Simulation summary

DyPtSn [P-62m] by DFT (r2SCAN) -> V/N 21.5 Å3/atom